compound, case, functional, length of the Si–N bond to the leaving group [Å], abs(ν_imag) [cm⁻¹]
fifth transition state in the aqueous cleavage of the Si-N bond of Si(NH2)F2-NHSiH3 (a cluster model of silicon nitride) by HO2⁻ (keeping its O-O bond), "3 further explicit waters, etchant at 1 mol/L, associative path; at this point: Si-N breaks", B3LYP-D4/C-PCM, 3.029, 47